First-principles data

We ran r²SCAN on KCoSbO<sub>4</sub> (space group R-3) and found that its net magnetic moment μ is 0.43 μB per atom.
When Ba<sub>2</sub>BiNbO<sub>6</sub> (space group P4/mmm) (at 1.5 GPa) is calculated with PET-MAD-S 1.6 (machine-learned potential), the volume per atom is 15.5 Å3/atom.